Calculated properties

| compound | system | theory | remark | shift of the vacuum level from the unmodified surface (against the potential deep in the slab) [eV] |
|---|---|---|---|---|
| H-saturated Si(110) (one H bonded to each top Si atom) after 3.2 HCl per nm² have been adsorbed | surface unit cell of 1.25 nm² | HSE06//r2SCAN+rVV10 | a rebuilt layer, which a real surface needn't reach; r2SCAN+rVV10 missed its lab check on level shifts | 0.50 |
| rearranged OH-bearing amorphous Al₂O₃ slab with 5.4 F atoms per nm² in place of OH | surface unit cell of 1.11 nm² | rev-vdW-DF2//r2SCAN+rVV10 | a rebuilt layer, which a real surface needn't reach; one patch of a glass that a learned potential made | 1.59 |
| AlN(10-10), with one OH on each top Al and one H on each top N, after adsorbing 1.1 HF per nm² | 0.93 nm² cell | rev-vdW-DF2//r2SCAN+rVV10 | a rebuilt layer, which a real surface needn't reach; the starting surface has a lower form | -0.84 |
| HF/Ge(100) at a coverage of 6.3 HF per nm², starting from the clean p(2×2) buckled-dimer surface | surface unit cell of 1.28 nm² | HSE06//r2SCAN+rVV10 | a rebuilt layer, which a real surface needn't reach; r2SCAN+rVV10 missed its lab check on level shifts | 0.93 |